Calculated properties

- berlinite (AlPO$_4$): HSE06 calculated direct band gap 7.81 eV
- Ti$_5$Mn$_4$Ga intermetallic [P4/mmm], double counting: fixed, bands: pbesol, kelvin: 600: PBEsol+DMFT at 600 K with a fixed double counting, paramagnetic DMFT-calculated electronic gap of the paramagnet 0.0 eV, DMFT mass enhancement 1.34, Sommerfeld coefficient γ per formula unit from DMFT 23.2 mJ/(mol K²), maximum persistent local magnetic moment along one axis in the paramagnetic state (DMFT) 0.46 Bohr magnetons, largest DMFT instantaneous on-site magnetic moment (z component) 1.95 Bohr magnetons